Computed values

crystal & space group & case & method & largest shift of a host atom [Å] \\
\hline
WC-type niobium mononitride & P-6m2, hexagonal & neutral $\mathrm{N_{i}}$ center, 36-atom cell & PBEsol & 0.684 \\
Lu$_4$AlNbO$_{10}$ & Cc, monoclinic & neutral $\mathrm{v_{O}}$ center (site 4 of 10), 32-atom cell & PBE & 0.229 \\
Mg$_{14}$AgSb & P-6m2, hexagonal & neutral $\mathrm{Mg_{i}}$ center, 32-atom cell & r2SCAN & 2.179 \\
zirconium disilicide (ZrSi$_2$) & Fddd, orthorhombic & neutral $\mathrm{N_{i}}$ center, 36-atom cell & PBE & 0.277 \\